Computed values

When the band of the Si-N stretch of NH2 bonded to Si (mixed with the motion of the slab's own bonds; 3 modes per cell) at the reacting site before the step N-H* + Hf(NEtMe)4 → N-Hf(NEtMe)3* + HNEtMe on α-cristobalite SiO2(101) with 4.9 NH2 per nm² (1.6 nm² cell) is calculated with rev-vdW-DF2 (remark: one of several forms of this termination), the mean length of the bonds involved in the stretch is 1.719 angstrom.
When the band of the antisymmetric Si-H stretch of SiH2 bonded to Cl and Ge (one mode per cell) at the reacting site after the step SiH2Cl2(g) → SiH2Cl* + Cl* (at the two atoms of one dimer (bare Si and bare Ge)) on (001) face of silicon (2×1 structure, rest of the surface covered with H) (2.4 nm² cell) is calculated with rev-vdW-DF2 (remark: the product may have lower forms), the mean length of the bonds involved in the stretch is 1.496 angstrom.